First-principles data

compound & symmetry & system & method & interatomic distance d_Na–O from the defect Na, averaged over 4 adjacent O atoms [Å] \\
\hline
wurtzite ZnO & P63mc & Ag on Zn's site next to Na on Zn's site, charge 0, Cs symmetry & RPBE at r²SCAN's lattice & 2.176 \\